Crystal  Method  Remark  Electron barrier [eV]  Hole barrier [eV]
I4/mmm Mn2Au(001)/Fm-3m CaTe(100) interface  r²SCAN+rVV10 with HSE06 band edges  this method failed a lab check: a barrier's change between two metals on one substrate  0.683  1.34